Calculated properties

Crystal & System & Functional & Remark & Result \\
\hline
α-cristobalite SiO$_{2}$(101) at a single-silanol coverage of 4.9 groups/nm² & etch step (*O)3SiF + HF(g) + H2O(g) → (*O)2SiF2 + *OH + H2O(g) (HF breaking the Si-O back bond, with H2O as the proton's relay; biaxially strained by -2%), simulation cell of 1.57 nm² & rev-vdW-DF2//r2SCAN+rVV10 & not checked against measurements & co-adsorption energy of the two reactant molecules (negative if bound) -1.26 eV; reaction energy from separated reactants to separated products 0.31 eV; ΔE on going from isolated reactants to isolated products at the preferred site among those tested -0.39 eV; energy of the adsorbed products relative to the separated reactants -0.35 eV \\
Si0.5Ge0.5(100)-(2×1), with one H on each dimer atom & etch step (*Si)Ge(OH)3 + H2O(g) + H2O(g) → *SiH + Ge(OH)4(g) + H2O(g) (H2O breaking the last Ge-Si back bond, with a second H2O as the proton's relay; once the site has reacted with 2 H2O), at the Ge that starts bonded to O at 1.78, O at 1.79, O at 1.80 and Si at 2.39 Å, whose 2.39 Å bond breaks, 1.22 nm² cell & RPBE//r2SCAN+rVV10 & not checked against measurements; one random arrangement of the alloy & co-adsorption energy of the two reactant molecules (negative if bound) -0.49 eV \\
hydroxylated α-Al2O3(0001), with 5.1 terminal OH and 5.1 bridging OH per nm² & etch step *Al + *OH + HCl(g) + H2O(g) → *Al-Cl + H2O(g) + H2O(g) (HCl turning OH into H2O, with H2O as the proton's relay), 1.37 nm² cell & r2SCAN+rVV10 & not checked against measurements & co-adsorption energy of the two reactant molecules (negative if bound) -1.40 eV; reaction energy from separated reactants to separated products -0.23 eV; ΔE on going from isolated reactants to isolated products at the preferred site among those tested -0.33 eV; energy of the adsorbed products relative to the separated reactants -2.06 eV; E$_{des}$ (both gaseous products together) 1.83 eV \\
bixbyite In$_{2}$O$_{3}$(111) with a fluorinated surface holding 10.1 F per nm² & etch step *InF3 + *O + HF(g) + H2O(g) → *InF3-F + *O-H + H2O(g) (HF splitting its H-F bond over InF3 and O, with H2O as the proton's relay), at a site with one In that starts bonded to O at 2.09, O at 2.17, O at 2.29, F at 2.11, F at 2.16 and F at 2.24 Å, 1.78 nm² cell & RPBE//r2SCAN+rVV10 & not checked against measurements; the surface has many forms, and lower ones may exist & co-adsorption energy of the two reactant molecules (negative if bound) -1.04 eV \\
β-Si3N4(0001) with 6.0 NH2 and 6.0 NH per nm² & etch step (*N)2HfF2 + HF(g) + H2O(g) → (*N)HfF3 + *NH + H2O(g) (HF breaking the Hf-N back bond, with H2O as the proton's relay; once the site has reacted with 1 HF; Hf in place of the reacting Si atom; the site also has a dative bond to *NH; the site also has a dative bond to *NH2), 1.50 nm² cell & rev-vdW-DF2//r2SCAN+rVV10 & not checked against measurements; a proton is already shared or passed in the adsorbed state & co-adsorption energy of the two reactant molecules (negative if bound) -1.49 eV \\
H-Ge(111) surface with each top Ge atom singly terminated & etch step (*Ge)2Ge(OH)2 + H2O(g) + NH3(g) → (*Ge)Ge(OH)3 + *GeH + NH3(g) (H2O breaking the Ge-Ge back bond, with NH3 as the proton's relay; once the site has reacted with 1 H2O), simulation cell of 1.25 nm² & HSE06-D3(BJ)//r2SCAN+rVV10 with a ωB97M-V cluster correction & not checked against measurements & co-adsorption energy of the two reactant molecules (negative if bound) -0.90 eV; reaction energy from separated reactants to separated products 0.14 eV; energy of the adsorbed products relative to the separated reactants -0.04 eV; desorption energy of the gas-phase product 0.18 eV \\
AlN(0001) surface with three quarters of its outermost Al atoms capped by OH and the remainder by H$_{2}$O & etch step *Al + *OH + HCl(g) + H2O(g) → *Al-Cl + H2O(g) + H2O(g) (HCl turning OH into H2O, with H2O as the proton's relay), simulation cell of 1.00 nm² & RPBE//r2SCAN+rVV10 & not checked against measurements; the polar slab has an unscreened field; the surface is metastable, as it has a lower form & co-adsorption energy of the two reactant molecules (negative if bound) -0.22 eV \\